Simulation summary

WCu5 [P6322], (10-10) surface, 7.7 Å film / MACE-MPA-0 (machine-learned potential) / surface energy γ: 2.05 J/m2
AlHfN2F(11-20) slab [P-6m2, no. 187], 8.3-Å-thick slab / PBE / surface energy γ: 1.15 J/m2
Ir2Pd3(001) slab [Immm, no. 71], 6.8-Å-thick slab / MACE-MPA-0 (machine-learned potential) / surface energy γ: 1.68 J/m2
L10 NiCu(110) slab [P4/mmm, no. 123], 7.1-Å-thick slab / SevenNet-0 (machine-learned potential) / surface energy γ: 1.70 J/m2
YPdGe(110) slab [F-43m, no. 216], 6.8-Å-thick slab / PBEsol (remark: doubtful: it includes the strain energy of another functional's geometry) / surface energy γ: 1.23 J/m2
Ti2Pd3(001) slab [Cmcm, no. 63], 9.1-Å-thick slab / MEAM (force field) / surface energy γ: 2.05 J/m2
BAlP2 [R3m], (11-20) surface, 8.8 Å film / revTPSS (remark: doubtful: it includes the strain energy of another functional's geometry) / surface energy γ: 0.65 J/m2
B3PAsSb [P3m1], (11-20) surface, 6.8 Å film / revPBE+D3(BJ) (remark: doubtful: it includes the strain energy of another functional's geometry) / surface energy γ: 1.77 J/m2
orthorhombic PtSi(100) slab, 8.4-Å-thick slab / LDA (remark: doubtful: it includes the strain energy of another functional's geometry) / surface energy γ: 1.88 J/m2
hcp Re(11-20) slab, 9.7-Å-thick slab / r2SCAN+SOC (remark: doubtful: it includes the strain energy of another functional's geometry) / surface energy γ: 3.26 J/m2
hexagonal MgB2(11-20) slab, 7.7-Å-thick slab / PBE / surface energy γ: 2.43 J/m2
LiInSe2 [Pna21], (010) surface, 4.2 Å film / PBEsol / surface energy γ: 0.38 J/m2